Calculated properties

We ran HSE06 on Ga$_{\mathrm{Cd}}$ (site 2 of 2) in rhombohedral actinium cadmium bismuth oxide (AcCd$_2$BiO$_6$) (R3, No. 146) (1 of 6 replaced) and found that its theoretical max. energy gap near E$_F$ is 1.800 eV and its theoretical energy gap between occupied and unoccupied states is 0.000 eV.
We ran LDA on the (100) facet of monoclinic gallium aluminum phosphide (Ga$_2$AlP$_3$) (C2, No. 5) (film thickness 11.6 Å) and found that its IP is 5.6 eV.
When tetragonal intermetallic MgZrNi$_2$Bi$_2$ (I-42d, No. 122) is calculated with r2SCAN0, the theoretical bandgap energy is 1.0 eV.
When As$_{\mathrm{P}}$ in tetragonal strontium iron phosphide (SrFe$_2$P$_4$) (I4/mmm, No. 139) (1 of 16 replaced) is calculated with PBEsol, the density of states N(E) averaged over approximately E$_F$ ± 0.4 eV is 0.565 states/eV per atom.
We ran N12 on the (11-20) surface of CaScBi2 (R-3m) (12.7 Å film) and found that its density of states N(E) averaged over approximately E$_F$ ± 0.2 eV is 0.515 states/eV per atom.
When Pt3Al (P4/mbm) is calculated with r2SCAN+rVV10, the density of states N(E) averaged over approximately E$_F$ ± 0.4 eV is 0.510 states/eV per atom.
When orthorhombic GaIn$_4$P$_4$As(010) (Imm2, No. 44) (film thickness 6.2 Å) is calculated with HISS, the theoretical minimum direct energy gap is 1.552 eV.
When monoclinic YLaNa$_2$Te$_2$S$_2$ (P2/m, No. 10) is calculated with PBEsol, the arithmetic mean of the Voigt and Reuss shear moduli is 21.23 GPa, the Hill Young's modulus E$_H$ is 52.73 GPa, the maximum phonon frequency at Γ (simulation cell) is 230.4 cm⁻¹, the isotropic Poisson ratio (VRH) is 0.242, the v$_L$ (polycrystal) is 3.802 km/s and the shear sound speed (polycrystalline) is 2.219 km/s.